Computed values

TiSiC2 [P63mc, no. 186], (11-20) in-plane biaxial strain of +0.8% by SCAN => direction-averaged hole mass mh (harmonic mean) 1.502 m₀, strain energy 2.002 meV/atom, average in-plane stress (tensile positive) 3.419 GPa
AlB3N4 [Imm2, no. 44], at p = 2 GPa by PBEsol+D3(BJ) (remark: doubtful) => direction-averaged hole mass mh (harmonic mean) 1.136 m₀
Sr2SeSO2 [Cc, no. 9] by PBEsol => direction-averaged hole mass mh (harmonic mean) 1.337 m₀
Al2B3N4P [Imm2] by revTPSS (remark: doubtful) => direction-averaged hole mass mh (harmonic mean) 0.401 m₀
SnPBr [P3m1] by LDA (remark: doubtful: the gap is so narrow that the bands may be inverted) => direction-averaged hole mass mh (harmonic mean) 0.397 m₀
Sr2ZrSnO6 [I4/m, no. 87], (001) in-plane biaxial strain of +0.75% by rSCAN (remark: doubtful) => direction-averaged hole mass mh (harmonic mean) 2.181 m₀
SrCaCd4As4 [C2/m, no. 12] by r2SCAN => direction-averaged hole mass mh (harmonic mean) 0.133 m₀
AgYS2 [R-3m], on the lattice of KYS2 by PBE => direction-averaged hole mass mh (harmonic mean) 0.519 m₀
W3MoSe6Te2 [P3m1, no. 156], (0001) in-plane biaxial strain of +0.75% by PBE+D3(BJ) => direction-averaged hole mass mh (harmonic mean) 0.898 m₀, strain energy 1.433 meV/atom, average in-plane stress (tensile positive) 1.532 GPa
HgZnS2 [P63mc, no. 186], at p = 3 GPa by GLLB-SC => direction-averaged hole mass mh (harmonic mean) 0.337 m₀
tetragonal BaTiO3 [P4mm], +1.6% uniaxial strain along [001] by r2SCAN (remark: doubtful) => direction-averaged hole mass mh (harmonic mean) 1.304 m₀
WMo3S6Se2 [Cm, no. 8], at p = 4 GPa by r2SCAN+rVV10 => direction-averaged hole mass mh (harmonic mean) 0.651 m₀
HfZrGe2O8 [I-4, no. 82], (001) in-plane biaxial strain of -3%, no out-of-plane cell relaxation by PBEsol (remark: doubtful) => direction-averaged hole mass mh (harmonic mean) 1.347 m₀
Ti2N2O [Cmc21] by LDA (remark: doubtful) => direction-averaged hole mass mh (harmonic mean) 1.754 m₀
Sb2Ti2O7 [Fd-3m, no. 227] by PBEsol => direction-averaged hole mass mh (harmonic mean) 1.504 m₀, GH 77.92 GPa, Hill-averaged Young's modulus 204.8 GPa, elastic stiffness coefficient c11 306.6 GPa, elastic stiffness coefficient c12 121.8 GPa
Bi2Te2S, sheet by PBE+D4 => direction-averaged hole mass mh (harmonic mean) 0.333 m₀
antifluorite Rb2O by LDA (remark: doubtful) => direction-averaged hole mass mh (harmonic mean) 2.961 m₀
TiSi6C7 [R3m, no. 160], (0001) in-plane biaxial strain of -1.5% by PBEsol => direction-averaged hole mass mh (harmonic mean) 0.824 m₀, strain energy 8.419 meV/atom, average in-plane stress (tensile positive) -8.562 GPa
InGaSSe [R3m, no. 160] by PBE+D3(BJ) => direction-averaged hole mass mh (harmonic mean) 0.246 m₀, GH 18.35 GPa, Hill-averaged Young's modulus 45.85 GPa, elastic stiffness coefficient c11 83.57 GPa, elastic stiffness coefficient c12 23.85 GPa
InGa3SeS3 [P3m1, no. 156] by LDA (VWN) => direction-averaged hole mass mh (harmonic mean) 0.285 m₀
La2Lu2N3F3 [Pm, no. 6], (001) in-plane biaxial strain of +2%, no out-of-plane cell relaxation by r2SCAN (remark: doubtful) => direction-averaged hole mass mh (harmonic mean) 1.183 m₀
BaSr2Ti2SnO9 [P3m1, no. 156], (11-20) in-plane biaxial strain of +3%, no out-of-plane cell relaxation by rSCAN => direction-averaged hole mass mh (harmonic mean) 1.335 m₀
InSc3N4 [P-6m2, no. 187], [11-20], [0001] shear strain component = +2.25% by r2SCAN+D3(BJ) => direction-averaged hole mass mh (harmonic mean) 0.340 m₀, strain energy 2.602 meV/atom, tangential stress 2.726 GPa
InGa2Al5N8 [P-42m], -0.5% biaxial strain in the (001) plane by PBE (remark: doubtful) => direction-averaged hole mass mh (harmonic mean) 0.558 m₀
BaPbHf2O6 [P4/mmm] by PBE (remark: doubtful) => direction-averaged hole mass mh (harmonic mean) 1.749 m₀
BaSnHf2O6 [Pmm2], -0.8% biaxial strain in the (001) plane by PBEsol (remark: doubtful) => direction-averaged hole mass mh (harmonic mean) 2.442 m₀
Mg2TiGeO6 [R3, no. 146] by PBE => direction-averaged hole mass mh (harmonic mean) 1.634 m₀
ZrTiSeS3O2, isolated sheet, +1% in-plane biaxial strain by LDA => direction-averaged hole mass mh (harmonic mean) 0.304 m₀
Cs3LuF3Br3 [R3m], at 1 GPa by PBEsol => direction-averaged hole mass mh (harmonic mean) 1.013 m₀
ScIn3Ga2P6 [Cm, no. 8] by LDA => direction-averaged hole mass mh (harmonic mean) 0.235 m₀
Ga3AlN4 [Pmm2, no. 25] by PBEsol (remark: doubtful) => direction-averaged hole mass mh (harmonic mean) 0.461 m₀
In2GaAlN4 [P3m1], +1.5% biaxial strain in the (11-20) plane, other dimensions held by PBE => direction-averaged hole mass mh (harmonic mean) 0.187 m₀, strain energy 6.284 meV/atom, average in-plane stress (tensile positive) 4.972 GPa